Calculated properties

HISS + transition-state theory with a kT/h prefactor run on V_O near the SiO2/Si(110) interface, 0.1 Å into the Si from interface 1, total charge 0, reaction: Si-Si + H2 → Si-H + H-Si (remark: one path at one site in one model; not checked against measurements) finished: log10 k_f (k_f in s⁻¹, ZPE-corrected) at 125 °C = -16.9, log10 k_f (k_f in s⁻¹, ZPE-corrected) at 400 °C = -4.5, log10(k_rev/s⁻¹) with zero-point energy correction at 125 °C = -20.1, log10(k_rev/s⁻¹) with zero-point energy correction at 400 °C = -6.4
r2SCAN + transition-state theory with a kT/h prefactor run on Si-centred dangling bond with mixed Si₂Ge back-bonding in HfO2/SiO2/Si0.5Ge0.5(001) strained to Si, 0.5 Å into the Si0.5Ge0.5 from interface 1, the upper (001) face of Si0.5Ge0.5 against SiO2, total charge +1, reaction: Si-H → bare Si + H in a nearby bond (remark: one path at one site in one model; a carrier stays in the bands, so the reacting atoms have another charge; the same calculation in HSE06 missed its lab check) finished: log10 k_f (k_f in s⁻¹, ZPE-corrected) at 125 °C = -17.3, log10 k_f (k_f in s⁻¹, ZPE-corrected) at 400 °C = -4.7
r2SCAN+rVV10 + transition-state theory with a kT/h prefactor run on regular silicon-silicon bond near the interface of SiO2 on Si0.75Ge0.25(001) biaxially strained to match silicon, 1.5 Å into the Si0.75Ge0.25 from interface 1, total charge 0, reaction: Si-Si + H2 → Si-H + H-Si (remark: one path at one site in one model; not checked against measurements) finished: log10 k_f (k_f in s⁻¹, ZPE-corrected) at 125 °C = 1.0, log10 k_f (k_f in s⁻¹, ZPE-corrected) at 400 °C = 6.1, log10(k_rev/s⁻¹) with zero-point energy correction at 125 °C = -3.3, log10(k_rev/s⁻¹) with zero-point energy correction at 400 °C = 3.5
HISS + transition-state theory with a kT/h prefactor run on V_O near the Al2O3/GaN(0001) interface, 1.1 Å into the amorphous Al2O3 from interface 2, the N face, (000-1), of GaN against Al2O3, total charge +2, reaction: among the atoms of H in the O vacancy + H on a nearby anion, a step that breaks N-H, Al-H, Al-O, Al-H and Al-O and forms N-Al, Al-H, Al-H and O-H (remark: one path at one site in one model; a more direct path may be much lower; not checked against measurements) finished: log10 k_f (k_f in s⁻¹, ZPE-corrected) at 125 °C = -4.6, log10 k_f (k_f in s⁻¹, ZPE-corrected) at 400 °C = 2.8, log10(k_rev/s⁻¹) with zero-point energy correction at 125 °C = -6.1, log10(k_rev/s⁻¹) with zero-point energy correction at 400 °C = 1.9
r2SCAN + transition-state theory with a kT/h prefactor run on a Ga dangling bond (backed by three N) near the interface of SiO2 on the polar faces of Al0.25Ga0.75N, 0.6 Å into the Al0.25Ga0.75N from interface 1, the metal face, (0001), of Al0.25Ga0.75N against SiO2, total charge 0, reaction: among the atoms of Ga-H + HF, a step that breaks Ga-H and O-H and forms Al-F, Ga-O, Ga-O and H-H (remark: one path at one site in one model; a more direct path may be much lower; may include a change elsewhere in the stack; more than one step, with one saddle converged; not checked against measurements) finished: log10 k_f (k_f in s⁻¹, ZPE-corrected) at 125 °C = 4.0, log10 k_f (k_f in s⁻¹, ZPE-corrected) at 400 °C = 7.9, log10(k_rev/s⁻¹) with zero-point energy correction at 125 °C = 9.1, log10(k_rev/s⁻¹) with zero-point energy correction at 400 °C = 10.9
RPBE + transition-state theory with a kT/h prefactor run on regular Si–O bond near the m-HfO2(001)/a-SiO2 interface, 0.6 Å into the amorphous SiO2 from interface 2, total charge 0, reaction: Si-O + H2 → Si-H + H-O (remark: one path at one site in one model; the bonds that change differ from those named; not checked against measurements) finished: log10 k_f (k_f in s⁻¹, ZPE-corrected) at 125 °C = -26.0, log10 k_f (k_f in s⁻¹, ZPE-corrected) at 400 °C = -9.9, log10(k_rev/s⁻¹) with zero-point energy correction at 125 °C = 3.4, log10(k_rev/s⁻¹) with zero-point energy correction at 400 °C = 7.5
r2SCAN + transition-state theory with a kT/h prefactor run on regular O atom near the interface of amorphous SiO2 on rutile SnO2(101), 1.9 Å into the amorphous SiO2 from interface 1, total charge +1, reaction: O-H → H on another O, sought towards the channel's middle (remark: one path at one site in one model; a route with other bond changes is lower; not checked against measurements) finished: log10 k_f (k_f in s⁻¹, ZPE-corrected) at 125 °C = 0.8, log10 k_f (k_f in s⁻¹, ZPE-corrected) at 400 °C = 6.0, log10(k_rev/s⁻¹) with zero-point energy correction at 125 °C = 10.6, log10(k_rev/s⁻¹) with zero-point energy correction at 400 °C = 11.8
r2SCAN + transition-state theory with a kT/h prefactor run on near-interface indium dangling bond (backed by two phosphorus atoms and one oxygen atom) in a stack of Al2O3 on indium-terminated InP(001), 0.5 Å into the InP from interface 1, the upper cation-terminated (001) face of InP against Al2O3, total charge -1, reaction: In-H + H in a bond of the channel → bare In + H2 (remark: one path at one site in one model; the bonds that change differ from those named; not checked against measurements) finished: log10 k_f (k_f in s⁻¹, ZPE-corrected) at 125 °C = 4.2, log10 k_f (k_f in s⁻¹, ZPE-corrected) at 400 °C = 8.0, log10(k_rev/s⁻¹) with zero-point energy correction at 125 °C = -1.8, log10(k_rev/s⁻¹) with zero-point energy correction at 400 °C = 4.4
HSE06 + transition-state theory with a kT/h prefactor run on an O vacancy near the interface of SiO2 on the polar faces of 4H-SiC, 3.1 Å into the amorphous SiO2 from interface 1, the Si face, (0001), of 4H-SiC against SiO2, total charge 0, reaction: Si-Si + NH3 → Si-NH2 + H-Si (remark: one path at one site in one model; the bonds that change differ from those named; an end point may not be fully relaxed; the reactants have a lower arrangement; not checked against measurements) finished: log10 k_f (k_f in s⁻¹, ZPE-corrected) at 125 °C = -0.4, log10 k_f (k_f in s⁻¹, ZPE-corrected) at 400 °C = 5.3
HSE06 + transition-state theory with a kT/h prefactor run on an O vacancy near the interface of amorphous Al2O3 on β-Ga2O3(-201), 3.1 Å into the β-Ga2O3 from interface 2, total charge +1, reaction: H in the O vacancy → the vacancy + H on a nearby anion (remark: one path at one site in one model; not checked against measurements) finished: log10 k_f (k_f in s⁻¹, ZPE-corrected) at 125 °C = -15.3, log10 k_f (k_f in s⁻¹, ZPE-corrected) at 400 °C = -3.6, log10(k_rev/s⁻¹) with zero-point energy correction at 125 °C = -0.1, log10(k_rev/s⁻¹) with zero-point energy correction at 400 °C = 5.4